Calculated properties

At the r2SCAN level, Hf₆FeGa₂ [#189] shows a states at the Fermi level per eV per atom of its element (Hf 5d) of 1.09, a states at the Fermi level per eV per atom of its element (Fe 3d) of 0.86, a states at the Fermi level per eV per atom of its element (Ga 4s) of 0.019 and a states at the Fermi level per eV per atom of its element (Ga 4p) of 0.28.
According to r2SCAN, CrFe₇ [#139] has a states at the Fermi level per eV per atom of its element (Cr 3d) of 0.54 and a states at the Fermi level per eV per atom of its element (Fe 3d) of 0.38.
According to r2SCAN, Ti₆AlSb [#38] has a states at the Fermi level per eV per atom of its element (Ti 3d) of 0.59, a states at the Fermi level per eV per atom of its element (Al 3p) of 0.13, a states at the Fermi level per eV per atom of its element (Sb 5s) of 0.003 and a states at the Fermi level per eV per atom of its element (Sb 5p) of 0.053.
According to r2SCAN, Pd₂PtP [#62] has a states at the Fermi level per eV per atom of its element (Pd 4d) of 0.24, a states at the Fermi level per eV per atom of its element (Pt 5d) of 0.32 and a states at the Fermi level per eV per atom of its element (P 3p) of 0.33.
According to r2SCAN, Sr₂Pd₃Ge [#166] has a states at the Fermi level per eV per atom of its element (Sr 4d) of 0.40, a states at the Fermi level per eV per atom of its element (Pd 4d) of 0.22, a states at the Fermi level per eV per atom of its element (Ge 4s) of 0.13 and a states at the Fermi level per eV per atom of its element (Ge 4p) of 0.32.
According to r2SCAN, CaAg3In2 [P63/mmc] has a states at the Fermi level per eV per atom of its element (Ca 3d) of 0.54, a states at the Fermi level per eV per atom of its element (Ag 4d) of 0.054, a states at the Fermi level per eV per atom of its element (In 5s) of 0.076 and a states at the Fermi level per eV per atom of its element (In 5p) of 0.57.
At the r2SCAN+rVV10 level, Te [Pnnm] shows a states at the Fermi level per eV per atom of its element (Te 5s) of 0.015 and a states at the Fermi level per eV per atom of its element (Te 5p) of 0.45.
At the r2SCAN level, CoIr₆Pt [#12] shows a states at the Fermi level per eV per atom of its element (Co 3d) of 1.08, a states at the Fermi level per eV per atom of its element (Ir 5d) of 0.87 and a states at the Fermi level per eV per atom of its element (Pt 5d) of 0.84.
At the r2SCAN level, Y2ZnGa5 [I4mm] shows a states at the Fermi level per eV per atom of its element (Y 4d) of 0.45, a states at the Fermi level per eV per atom of its element (Zn 3d) of 0.009, a states at the Fermi level per eV per atom of its element (Ga 4s) of 0.048 and a states at the Fermi level per eV per atom of its element (Ga 4p) of 0.19.
According to r2SCAN, LaAuAl₃ [#107] has a states at the Fermi level per eV per atom of its element (La 5d) of 0.39, a states at the Fermi level per eV per atom of its element (La 4f) of 0.059, a states at the Fermi level per eV per atom of its element (Au 5d) of 0.046 and a states at the Fermi level per eV per atom of its element (Al 3p) of 0.17.
According to r2SCAN, La4Ni2Pd [Cc] has a states at the Fermi level per eV per atom of its element (La 5d) of 0.89, a states at the Fermi level per eV per atom of its element (La 4f) of 0.091, a states at the Fermi level per eV per atom of its element (Ni 3d) of 0.25 and a states at the Fermi level per eV per atom of its element (Pd 4d) of 0.13.
According to r2SCAN, ZrCuIn [#186] has a states at the Fermi level per eV per atom of its element (Zr 4d) of 0.54, a states at the Fermi level per eV per atom of its element (Cu 3d) of 0.076, a states at the Fermi level per eV per atom of its element (In 5s) of 0.002 and a states at the Fermi level per eV per atom of its element (In 5p) of 0.13.
At the r2SCAN level, Nd3B2N4 [Immm] shows a states at the Fermi level per eV per atom of its element (Nd 5d) of 0.21, a states at the Fermi level per eV per atom of its element (B 2p) of 0.066 and a states at the Fermi level per eV per atom of its element (N 2p) of 0.043.
At the r2SCAN+rVV10 level, In3SbS2 [Pmn21] shows a states at the Fermi level per eV per atom of its element (In 5s) of 0.23, a states at the Fermi level per eV per atom of its element (In 5p) of 0.12, a states at the Fermi level per eV per atom of its element (Sb 5s) of 0.044, a states at the Fermi level per eV per atom of its element (Sb 5p) of 0.26 and a states at the Fermi level per eV per atom of its element (S 3p) of 0.21.
At the r2SCAN+rVV10 level, CaIn₄Bi₂ [#14] shows a states at the Fermi level per eV per atom of its element (Ca 3d) of 0.21, a states at the Fermi level per eV per atom of its element (In 5s) of 0.11, a states at the Fermi level per eV per atom of its element (In 5p) of 0.25, a states at the Fermi level per eV per atom of its element (Bi 6s) of 0.025 and a states at the Fermi level per eV per atom of its element (Bi 6p) of 0.29.
According to r2SCAN, Sc₄Pd₂In₅ [#10] has a states at the Fermi level per eV per atom of its element (Sc 3d) of 0.89, a states at the Fermi level per eV per atom of its element (Pd 4d) of 0.11, a states at the Fermi level per eV per atom of its element (In 5s) of 0.044 and a states at the Fermi level per eV per atom of its element (In 5p) of 0.34.
According to r2SCAN+rVV10, La4GaSbO [Cmcm] has a states at the Fermi level per eV per atom of its element (La 5d) of 0.81, a states at the Fermi level per eV per atom of its element (La 4f) of 0.10, a states at the Fermi level per eV per atom of its element (Ga 4s) of 0.018, a states at the Fermi level per eV per atom of its element (Ga 4p) of 0.58, a states at the Fermi level per eV per atom of its element (Sb 5s) of 0.005 and a states at the Fermi level per eV per atom of its element (Sb 5p) of 0.079.
According to r2SCAN, Pd₆Ge₂Si [#189] has a states at the Fermi level per eV per atom of its element (Pd 4d) of 0.13, a states at the Fermi level per eV per atom of its element (Ge 4s) of 0.059, a states at the Fermi level per eV per atom of its element (Ge 4p) of 0.27 and a states at the Fermi level per eV per atom of its element (Si 3p) of 0.24.
At the r2SCAN level, Sc₃Ru₃GeSi₂ [#189] shows a states at the Fermi level per eV per atom of its element (Sc 3d) of 0.25, a states at the Fermi level per eV per atom of its element (Ru 4d) of 0.44, a states at the Fermi level per eV per atom of its element (Ge 4s) of 0.024, a states at the Fermi level per eV per atom of its element (Ge 4p) of 0.056 and a states at the Fermi level per eV per atom of its element (Si 3p) of 0.18.
At the r2SCAN level, La2PdSi3 [P6/mmm] shows a states at the Fermi level per eV per atom of its element (La 5d) of 0.81, a states at the Fermi level per eV per atom of its element (La 4f) of 0.084, a states at the Fermi level per eV per atom of its element (Pd 4d) of 0.19 and a states at the Fermi level per eV per atom of its element (Si 3p) of 0.28.
According to r2SCAN, hexagonal Mn₃Ge [#194] has a states at the Fermi level per eV per atom of its element (Mn 3d) of 0.63, a states at the Fermi level per eV per atom of its element (Ge 4s) of 0.021 and a states at the Fermi level per eV per atom of its element (Ge 4p) of 0.20.
At the r2SCAN level, TaB2 [I41/amd] shows a states at the Fermi level per eV per atom of its element (Ta 5d) of 0.62 and a states at the Fermi level per eV per atom of its element (B 2p) of 0.12.
According to r2SCAN, WMnIr6 [P4/mmm] has a states at the Fermi level per eV per atom of its element (W 5d) of 0.28, a states at the Fermi level per eV per atom of its element (Mn 3d) of 0.41 and a states at the Fermi level per eV per atom of its element (Ir 5d) of 0.57.
According to r2SCAN, La₃Pd₂₀Ge₆ [#225] has a states at the Fermi level per eV per atom of its element (La 5d) of 0.45, a states at the Fermi level per eV per atom of its element (La 4f) of 0.044, a states at the Fermi level per eV per atom of its element (Pd 4d) of 0.21, a states at the Fermi level per eV per atom of its element (Ge 4s) of 0.025 and a states at the Fermi level per eV per atom of its element (Ge 4p) of 0.45.
At the r2SCAN level, MgFeRh₄Zn₂ [#123] shows a states at the Fermi level per eV per atom of its element (Fe 3d) of 0.31, a states at the Fermi level per eV per atom of its element (Rh 4d) of 0.52 and a states at the Fermi level per eV per atom of its element (Zn 3d) of 0.015.
According to r2SCAN, La₆Pt₄Bi [#63] has a states at the Fermi level per eV per atom of its element (La 5d) of 0.68, a states at the Fermi level per eV per atom of its element (La 4f) of 0.078, a states at the Fermi level per eV per atom of its element (Pt 5d) of 0.058, a states at the Fermi level per eV per atom of its element (Bi 6s) of 0.024 and a states at the Fermi level per eV per atom of its element (Bi 6p) of 0.18.
According to r2SCAN, NpGa₄ [#74] has a states at the Fermi level per eV per atom of its element (Np 6d) of 0.26, a states at the Fermi level per eV per atom of its element (Np 5f) of 0.39, a states at the Fermi level per eV per atom of its element (Ga 4s) of 0.040 and a states at the Fermi level per eV per atom of its element (Ga 4p) of 0.14.
At the r2SCAN level, Nb₁₀Ge₆C [#162] shows a states at the Fermi level per eV per atom of its element (Nb 4d) of 0.80, a states at the Fermi level per eV per atom of its element (Ge 4s) of 0.012, a states at the Fermi level per eV per atom of its element (Ge 4p) of 0.11 and a states at the Fermi level per eV per atom of its element (C 2p) of 0.062.
According to r2SCAN, Sc₂PdGe₂ [#12] has a states at the Fermi level per eV per atom of its element (Sc 3d) of 0.82, a states at the Fermi level per eV per atom of its element (Pd 4d) of 0.21, a states at the Fermi level per eV per atom of its element (Ge 4s) of 0.012 and a states at the Fermi level per eV per atom of its element (Ge 4p) of 0.20.
At the r2SCAN level, Y₃Ti₂Al₉ [#71] shows a states at the Fermi level per eV per atom of its element (Y 4d) of 0.50, a states at the Fermi level per eV per atom of its element (Ti 3d) of 0.85 and a states at the Fermi level per eV per atom of its element (Al 3p) of 0.17.
At the r2SCAN level, Pt₃Cu₂Au [#70] shows a states at the Fermi level per eV per atom of its element (Pt 5d) of 0.61, a states at the Fermi level per eV per atom of its element (Cu 3d) of 0.11 and a states at the Fermi level per eV per atom of its element (Au 5d) of 0.10.
At the r2SCAN level, HoPtSn [#189] shows a states at the Fermi level per eV per atom of its element (Ho 5d) of 0.35, a states at the Fermi level per eV per atom of its element (Pt 5d) of 0.14, a states at the Fermi level per eV per atom of its element (Sn 5s) of 0.026 and a states at the Fermi level per eV per atom of its element (Sn 5p) of 0.17.